DFT results

an adlayer of NH on Al/Cu-terminated η2-CuAl(001) (axes b < c < a), 1.23 nm² cell by rev-vdW-DF2 (remark: not checked against measurements) => mean reaction energy per adsorbate for forming the adlayer from NH3(g) and H2(g), at 0.8 nm⁻² -0.30 eV
SiCl adsorbed on Si/Ti-terminated Ti5Si3(0001), slab cell with a surface area of 1.44 nm² by r2SCAN+rVV10//rev-vdW-DF2 (remark: not checked against measurements; at best metastable in rev-vdW-DF2; run without spin, with rev-vdW-DF2's change with spin added) => adlayer energy of formation normalized per adsorbate, 6.9 adsorbates per nm², reference gases SiH4, HCl and H2 -1.46 eV, adlayer energy of formation normalized per adsorbate, 9.0 adsorbates per nm², reference gases SiH4, HCl and H2 -1.33 eV
NH2 adlayer on Al-terminated tetragonal D0₂₃ ZrAl3(110), slab cell with a surface area of 1.47 nm² by rev-vdW-DF2 (remark: not checked against measurements; the surface itself rearranges) => mean reaction energy per adsorbate for forming the adlayer from NH3(g) and H2(g), at 10.2 nm⁻² -0.81 eV
atomic phosphorus overlayer on the rhodium (100) surface, slab cell with a surface area of 1.16 nm² by optB88-vdW//rev-vdW-DF2 => mean reaction energy per adsorbate for forming the adlayer from PH3(g) and H2(g), at 0.9 nm⁻² -2.86 eV, mean reaction energy per adsorbate for forming the adlayer from PH3(g) and H2(g), at 2.6 nm⁻² -2.85 eV, mean reaction energy per adsorbate for forming the adlayer from PH3(g) and H2(g), at 5.2 nm⁻² -2.77 eV, mean reaction energy per adsorbate for forming the adlayer from PH3(g) and H2(g), at 6.0 nm⁻² -2.74 eV, mean reaction energy per adsorbate for forming the adlayer from PH3(g) and H2(g), at 7.7 nm⁻² -2.47 eV, mean reaction energy per adsorbate for forming the adlayer from PH3(g) and H2(g), at 8.6 nm⁻² -2.26 eV
an adlayer of atomic F on Ir(100), 1.19 nm² cell by optB88-vdW//rev-vdW-DF2 (remark: a forced packing, past saturation) => E_f per adsorbate at 23.5 nm⁻² (average, referenced to F2(g)) -1.34 eV
atomic O adlayer on Al-terminated NiAl(100), slab cell with a surface area of 1.0 nm² by rev-vdW-DF2 (remark: not checked against measurements; lies above a mixture of thinner and denser layers in rev-vdW-DF2) => E_f per adsorbate at 4.0 nm⁻² (average, referenced to O2(g)) -4.14 eV
adlayer of Cp on Mo/Si-terminated tetragonal MoSi2(110), slab cell with a surface area of 1.61 nm² by RPBE//rev-vdW-DF2 (remark: not checked against measurements) => mean reaction energy per adsorbate for forming the adlayer from CH4(g) and H2(g), at 4.3 nm⁻² 7.34 eV
overlayer of Al(CH3) on Al-terminated Ni2Al3(10-11), slab cell with a surface area of 1.21 nm² by r2SCAN+rVV10//rev-vdW-DF2 (remark: not checked against measurements; at best metastable in rev-vdW-DF2; a forced packing, past saturation) => average formation energy per adsorbate at a coverage of 11.6 nm⁻², relative to bulk Al and gas-phase CH4 and H2 0.68 eV
adlayer of RuCp on Al/Ru-terminated RuAl(110), slab cell with a surface area of 1.01 nm² by RPBE//rev-vdW-DF2 (remark: not checked against measurements) => average formation energy per adsorbate at a coverage of 1.0 nm⁻², relative to bulk Ru and gas-phase CH4 and H2 6.06 eV, average formation energy per adsorbate at a coverage of 2.0 nm⁻², relative to bulk Ru and gas-phase CH4 and H2 6.21 eV, average formation energy per adsorbate at a coverage of 3.0 nm⁻², relative to bulk Ru and gas-phase CH4 and H2 6.41 eV, average formation energy per adsorbate at a coverage of 3.9 nm⁻², relative to bulk Ru and gas-phase CH4 and H2 6.69 eV